First-principles data

Within r2SCAN, C on O's site in monoclinic HfO2 (P21/c) (on the O site with 3 Hf neighbours at a mean 2.08 Å, net spin 0 μB at charge +4 and 1 μB at charge +3, in a metastable form at charge +4) (remark: it has rearranged away from the named sites; the host also self-traps holes; such barriers missed their lab check, and real ones can be far lower) is found to have a classical thermal barrier for hole capture from the 1D configuration-coordinate model, starting charge state +3 of 0.02 eV and a Marcus activation energy for hole capture by the defect in charge state +3 of 0.02 eV.